DFT results

Calculations on a neutral V_Na center (site 4 of 4) in monoclinic Fe1 Na4 O3 in #9 (pure-element reservoirs, 32-atom supercell) with HSE06 hybrid DFT (remark: doubtful: it includes the strain energy of another functional's geometry) yield a ΔE_f of 2.1 eV.